When a surface Hf atom (bonded to 3 O and 3 F, and to N of the adsorbate; 2.7 Å below the adsorbate-free surface's top heavy atom) beside intact adsorbed NH3 on amorphous HfO2 with 6.7 F atoms/nm² (adsorbed at an areal density of 0.84/nm²) is calculated with PBEsol ΔSCF on r²SCAN+rVV10 geometries (remark: its lab check passed, but had no case like this; one small patch, and a learned potential made the glass; the surface is metastable, as it has a lower form; its calibration, in a metal, may not carry over; a bond of the surface opens; less sure for a transition metal in a compound), the binding energy Eb of the hafnium 4f7/2 level with respect to the vacuum level of the surface without adsorbates (calibrated to one measured line) is 22.13 eV.